First-principles data

## Zn4BeS5 (space group I-4m2), S vacancy, site 2c at 0 0.5 0.25, in the growth that favours it most
r²SCAN with HSE06 band edges results
charge-state +2 formation energy (E_F at the VB maximum): -1.04 eV
charge-state +1 formation energy (E_F at the VB maximum): 0.82 eV
charge-state 0 formation energy (E_F at the VB maximum): 1.93 eV
charge-state -1 formation energy (E_F at the VB maximum): 4.79 eV
charge-state -2 formation energy (E_F at the VB maximum): 7.86 eV
charge-state -3 formation energy (E_F at the VB maximum): 12.35 eV

## SrCaTeSe (space group R3m, No. 160), fluorine replacing tellurium
r²SCAN+rVV10 with HSE06 band edges results
unpaired-spin count for q = +1: 0.00
unpaired-spin count for q = 0: 1

## ZrFe₆P₄ (space group P6̄m2, No. 187), (101̄0) surface, Fe termination above 2 Fe and, on the other side, 2 P termination above Fe
r2SCAN meta-GGA results
surface energy γ̄ (mean of top and bottom surfaces): 1.89 J/m^2
average isotropic surface stress (positive = tensile): 1.8 N/m

## YGa₆ (space group P4/nbm, No. 125), (100) surface, half a layer of YGa₂ termination above 2 Ga
r2SCAN meta-GGA results
vacuum work function: 4.1 eV

## Nb₃VS₆ (space group P6₃22, No. 182), (101̄0) surface, half a layer of Nb₂S₄ termination above Nb₂VS₄
r2SCAN meta-GGA results
out-of-plane displacement of outer sulfur atoms (positive away from the slab centre): 0.05 angstrom
out-of-plane displacement of outer niobium atoms (positive away from the slab centre): -0.25 angstrom

## β-PbO (space group Pbcm), Li on Pb's site
r²SCAN+rVV10 with HSE06 band edges results
remark: further charges may be stable
acceptor ionization energy (0/-1): 0.51 eV
acceptor level (0/-1) below E_c: 2.44 eV

## SrSi7P10 (space group P1), Si on P's site, site 1a at 0.92 0.64 0.16, in the growth that favours it most
r²SCAN with HSE06 band edges results
charge-state +1 formation energy (E_F at the VB maximum): 0.33 eV
charge-state 0 formation energy (E_F at the VB maximum): 1.49 eV
charge-state -1 formation energy (E_F at the VB maximum): 2.29 eV

## YWN₃ (space group C2/c, No. 15), yttrium vacancy, crystallographic site 4e, x/a = 0, y/b = 0.71, z/c = 0.25
r²SCAN with HSE06 band edges results
remark: further charges may be stable
zero-phonon line for electron capture in charge state +1: 1.86 eV
relaxation energy for electron capture in charge state +1: 0.51 eV
average phonon energy for electron capture in charge state +1: 97 meV
classical CC-diagram barrier to nonradiative electron trapping by a defect of charge +1: 0.89 eV
E_em (radiative e⁻ capture, initial charge +1): 1.35 eV
PL FWHM (300 K, electron capture, initial charge +1): 0.54 eV

## B3 aluminum arsenide, oxygen replacing arsenic adjacent to the aluminum vacancy
r2SCAN meta-GGA results
donor level (+1/0) above E_v: -0.10 eV
acceptor ionization energy (0/-1): 0.56 eV
double acceptor level (-1/-2) above E_v: 0.89 eV

## KNaGdNbO5 (space group P4/nmm), (001) surface, ending in half a plane of K over O
r2SCAN meta-GGA results
magnetic moment within the atomic spheres of the uppermost Gd atoms: 6.89 μB

## BaZnAsF (space group P4/nmm), Zn vacancy
HSE06 hybrid DFT results
remark: further charges may be stable
transition level (0/-2) above E_v: 0.16 eV
transition level (0/-2) below E_c: 0.85 eV

## MgAu₂Ga (space group P6₃/mmc, No. 194), (101̄2) surface, 2 Au termination above MgAu
r2SCAN meta-GGA results
vacuum work function: 4.6 eV